crystal; space group; theory; remark; result
WPt2Cu; No. 123; r2SCAN; -; "density of states within about 0.2 eV of the Fermi level 0.439 states/eV per atom; mean Fermi velocity 5.734 10⁵ m/s"
Al4GeSiO10; No. 38; rigid-ion Morse (force field); doubtful: it relaxed to a cell whose proportions differ from the given one's by over 8%; bulk modulus 198 GPa
BeZn4S2Se3; R3m; PBEsol; -; theoretical smallest direct gap 1.628 eV
Sr2ScO3H; No. 107; PBEsol; -; theoretical band gap 4.17 eV